{"formula": "hydrogen-passivated Ge(100)-2×1 surface with one hydrogen atom on each dimer atom", "case": "etch step (*Ge)2(*GeH)GeH + HCl(g) → (*Ge)2GeHCl + *GeH2 (HCl breaking the Ge-Ge dimer bond), periodic slab with a lateral area of 1.28 nm²", "xc": "r2SCAN+rVV10", "length of the newly formed Ge–Cl bond in the product [Å]": 2.19, "length of the newly formed Ge–H bond in the product [Å]": 1.53}
{"formula": "Si(100)-(2×1), with one H on each dimer atom", "case": "etch step (*Si)2(*SiH)GeH + HCl(g) → (*Si)2GeHCl + *SiH2 (HCl breaking the Ge-Si dimer bond; Ge in place of the reacting Si atom), 1.18 nm² cell", "xc": "r2SCAN+rVV10", "length of the newly formed Ge-Cl bond in the product [Å]": 2.18, "length of the newly formed Si-H bond in the product [Å]": 1.48}